Calculated properties

Crystal & Symmetry & Case & Method & Remark & Result \\
\hline
Ag12In6Sn & R-3 & neutral V_{In} defect, 38-atom host supercell & PBEsol & - & DOS within ~0.4 eV of EF 0.341 states/eV per atom \\
CaYPd6 & P-6m2 & neutral H_{i} defect, 24-atom host supercell & optB88-vdW & - & DOS within ~0.4 eV of EF 0.649 states/eV per atom \\
MgYAu4Zn2 & R-3m & Sc_{Y} defect, 1 of 4 replaced & HSE06 & - & DOS within ~0.4 eV of EF 0.301 states/eV per atom \\
fergusonite YNbO4 & C2/c & Br substituting for O (4-fold site), 1 in 16 & WC & doubtful: it includes the strain energy of another functional's geometry & substitutional energy 5.5 eV \\
La2Ir4Sn3Ge & P-4m2 & neutral H_{i} defect, vs. pure elements, 30 atoms/cell & SevenNet-l3i5 (machine-learned potential) & - & defect formation enthalpy ΔHf -0.3 eV \\
Ga4AlP2Sb3 & Cm & N_{P} defect (next to 1 Al and 3 Ga), 1 of 6 replaced & HSE06 & - & computed HOMO-LUMO energy gap ΔEHL 0.125 eV \\
La4YGa5 & P4/mmm & (101) surface, slab thickness = 14.4 Å & HSE06 & - & computed Eg 0.0 eV \\
W5Ag3 & Immm & - & SevenNet-l3i5 (machine-learned potential) & doubtful: it relaxed to a cell whose proportions differ from the given one's by over 8% & cell volume per atom 17 Å³ per atom \\